Simulation summary

Q: What does r²SCAN+rVV10 give for the band of the symmetric Si-C stretch of CH3 bonded to Si (mixed with the bend of NH bonded to two Si; one mode per cell) at the reacting site after the step N-H* + SiMe3(NMe2) → N-SiMe3* + HNMe2 on α-cristobalite SiO$_{2}$(101) at a coverage of 4.9 NH$_{2}$ nm⁻² (1.6 nm² cell) (remark: not checked against measurements; one of several forms of this termination; the product may have lower forms; less sure, as it couples to atoms that were held)?
A: The infrared intensity I$_{⊥}$ (per cell, field perpendicular to the surface plane) is 4.0 km/mol.

Task: estimate the DFT (PBEsol) result for the band of the rock of CH3 bonded to Si (the highest in wavenumber of 3 such; 3 modes per cell) at the reacting site after the step SiMe3Cl → SiMe3* + Cl* on clean (100) face of silicon with p(2×2)-ordered buckled dimers (1.2 nm² cell) (remark: not checked against measurements; the product may have lower forms; rough, from few k-points).
Answer: integrated IR absorption intensity per cell, summed over both in-plane polarisations 390 km/mol